- CaBiO₂Cl [P2₁/m]: SevenNet-0 (machine-learned potential) formation energy -2.09 eV per atom
- MgLaNi₂Ga₂ [P3̄m1]: PBEsol formation energy -0.48 eV per atom
- Ca₃GeO₅ [P4̄3m]: r2SCAN formation energy -2.77 eV per atom
- LiIn₂BiI₆ [R3]: PET-MAD-S 1.6 (machine-learned potential) formation energy -0.82 eV per atom
- Hg₂Be₄S₃Se₃ [P3m1]: HSE06 formation energy -0.69 eV per atom
- Li₂BeSi [F4̄3m]: LDA formation energy -0.22 eV per atom
- CaZn₄Se₄Te [Imm2]: PBEsol formation energy -0.78 eV per atom
- YLaAl₂O₆ [R3̄]: SevenNet-l3i5 (machine-learned potential) formation energy -3.13 eV per atom
- Li₃SbS₃Te [R3m]: SevenNet-0 (machine-learned potential) formation energy -0.73 eV per atom
- BaCd₃Sn₂O₈ [Pm]: r2SCAN formation energy -1.75 eV per atom
- PdSnTe [F-43m]: HSE06 formation energy -0.42 eV per atom
- Hf₂PdSi₂ [Immm]: HSE06 formation energy -0.96 eV per atom
- Ca₂PdCuN₂ [Pmmm]: MS1 (remark: doubtful: it includes the strain energy of another functional's geometry) formation energy -0.51 eV per atom
- MgMo₂Rh₃ [P4/mmm]: r2SCAN formation energy -0.27 eV per atom
- Sc3AsS2 [Immm]: HSE06 formation energy -1.91 eV per atom
- Zn2Ni3As [R-3m]: SCAN (remark: doubtful: it includes the strain energy of another functional's geometry) formation energy -0.18 eV per atom